DFT results

(010) Ca3 Cu2 O5 surface (space group Immm, No. 71), 3.8 Å thick / HSE / calculated band gap: 0.31 eV
PtCu6 (space group I4/mmm), neutral C interstitial, 35-atom cell, Pt-rich / SOGGA (remark: doubtful: it includes the strain energy of another functional's geometry) / E_form: 1.66 eV
Cs3K2AuAs2, (11-20) film, about 9 Å thick (on the ordered crystal's own axes) / HISS+SOC / electron affinity (EA): 1.82 eV
Co2 Cu1 Ni3 (space group P-3m1, No. 164) / r²SCAN / unit-cell parameter a: 4.944 Å / c lattice constant: 6.091 Å / calculated density: 9.206 g/cm³ / avg. NN distance rNN: 2.460 Å / shortest interatomic distance: 2.451 Å